Computed values

[harmonic transition-state theory on rev-vdW-DF2] AlBr2(ads) → AlBr(ads) + Br(ads) on the Mo(110) surface (remark: this method missed its lab check on barriers; no saddle, as the path falls straight to the products): log10(kf/s⁻¹) at 200 °C = 12.6, log10(kf/s⁻¹) at 300 °C = 12.5, log10(kf/s⁻¹) at 400 °C = 12.5, 300 °C reverse rate constant per site at unit coverages, log10(k/s⁻¹) = 6.0
[harmonic transition-state theory on r2SCAN+rVV10//rev-vdW-DF2] O transfer from adsorbed cyclo[CH(O)CHCH2CH2CHCH] to the Rh(100) surface to form adsorbed chd, chd: 1,3-cyclohexadiene (remark: the same calculation in rev-vdW-DF2 missed its lab check on barriers): log10(kf/s⁻¹) at 200 °C = 3.7, log10(kf/s⁻¹) at 300 °C = 5.4, log10(kf/s⁻¹) at 400 °C = 6.6, 300 °C reverse rate constant per site at unit coverages, log10(k/s⁻¹) = -2.4
[harmonic transition-state theory on rev-vdW-DF2] CHCHCO(ads) → CHCHC(ads) + O(ads) on the Ir(100) surface (remark: this method missed its lab check on barriers): log10(kf/s⁻¹) at 200 °C = 3.0, log10(kf/s⁻¹) at 300 °C = 4.6, log10(kf/s⁻¹) at 400 °C = 5.7, 300 °C reverse rate constant per site at unit coverages, log10(k/s⁻¹) = 6.2
[harmonic transition-state theory on r2SCAN+rVV10//rev-vdW-DF2] reaction Ru(OH)* → Ru* + OH* on Al/Ru-terminated RuAl(110) (remark: the same calculation in rev-vdW-DF2 missed its lab check on barriers; the slab's lower magnetic state isn't used): log10(kf/s⁻¹) at 200 °C = 6.1, log10(kf/s⁻¹) at 300 °C = 7.1, log10(kf/s⁻¹) at 400 °C = 7.8, 300 °C reverse rate constant per site at unit coverages, log10(k/s⁻¹) = 8.5
[harmonic transition-state theory on r2SCAN+rVV10//rev-vdW-DF2] HI* dissociation into H* and I* on CO-covered Ru(0001) (CO coverage 9.8 nm⁻²), 1.02 nm² surface supercell (remark: the same calculation in rev-vdW-DF2 missed its lab check on clean surfaces' barriers; the saddle is mainly another motion than the bond's breaking): log10(kf/s⁻¹) at 200 °C = 12.6, log10(kf/s⁻¹) at 300 °C = 12.6, log10(kf/s⁻¹) at 400 °C = 12.7, 300 °C reverse rate constant per site at unit coverages, log10(k/s⁻¹) = -2.6
[harmonic transition-state theory on optB88-vdW//rev-vdW-DF2] the reaction Me-amd* → CH3NC(CH3)NCH2* + H* on Ni/Si-terminated NiSi(010) (axes b < a < c), Me-amd: N,N'-dimethylacetamidinate (remark: the same calculation in rev-vdW-DF2 missed its lab check on barriers; the barrier may be too low, as DFT didn't follow the whole path): log10(kf/s⁻¹) at 200 °C = 1.5, log10(kf/s⁻¹) at 300 °C = 3.4, log10(kf/s⁻¹) at 400 °C = 4.8, 300 °C reverse rate constant per site at unit coverages, log10(k/s⁻¹) = -0.1